Computed values

O interstitial in 3:2:1 (In:Ga:Zn) amorphous In-Ga-Zn oxide (at a site where it rests at charge 0 as a peroxide ion, with O bonded to Ga at 1.89 Å, Ga at 2.06 Å, and O bonded to Ga at 2.08 Å, In at 2.15 Å, In at 2.34 Å, Fermi level at the conduction band minimum, against ½O2) was studied in DFT-HSE06 (remark: a learned potential made the glass; not checked against measurements, and a related check on crystals missed; a single hole may be bound too weakly; one site in one model), where its formation energy (charge -1) equals 0.51 eV.
F interstitial in 1:1:4 (In:Ga:Zn) amorphous In-Ga-Zn oxide (site where it relaxes to a fluoride ion in charge state -1, d(F–Zn) = 2.05, 2.18 Å, d(F–In) = 2.14 Å, EF = E_CBM, μ_F = ½E(F₂)) was studied in DD-PBE0 (remark: a learned potential made the glass; not checked against measurements; one site in one model; includes a lasting rearrangement of the glass), where its formation energy (charge -1) equals -3.58 eV.
Within r2SCAN+rVV10//rev-vdW-DF2, cyclo[CH2CH2CH2CHCHCH] adsorbed on Al-terminated γ-TiAl(110) (remark: the same calculation in rev-vdW-DF2 missed its lab check; the slab's lower magnetic state isn't used) is found to have a formation energy (against CH4(g) and H2(g)) of 5.80 eV.
interstitial H in amorphous In-Ga-Zn oxide (In:Ga:Zn = 3:1:1) (mean over sites, Fermi level at the conduction band minimum, against ½H2) was studied in DD-PBE0 (remark: a learned potential made the glass; not checked against measurements; some of its traps are shallow in r2SCAN, and may ionise in a larger cell), where its formation energy (charge -1) equals 0.58 eV.
Within RPBE//rev-vdW-DF2, CH3CH2CH adsorbed on Si-terminated C49-TiSi2(021) (axes a < c < b) (remark: the same calculation in rev-vdW-DF2 missed its lab check) is found to have a formation energy (against CH4(g) and H2(g)) of 2.76 eV.
Within rev-vdW-DF2, CH₃NH adsorbate on IrSi(011) with Si termination, indexed with axes b < a < c (remark: this method missed its lab check) is found to have a formation energy (against CH4(g), NH3(g) and H2(g)) of -0.07 eV.
Within optB88-vdW//rev-vdW-DF2, SiClI adsorbed on Mo/Si-terminated tetragonal MoSi2(110) (remark: the same calculation in rev-vdW-DF2 missed its lab check; some starts fell apart, so it may be short-lived) is found to have a formation energy (against HCl(g), SiH4(g), HI(g) and H2(g)) of -2.95 eV.
Within rev-vdW-DF2, BBB on the mixed aluminum/scandium-terminated Al₃Sc (111) surface (remark: this method missed its lab check) is found to have a formation energy (against BH3(g) and H2(g)) of -1.04 eV.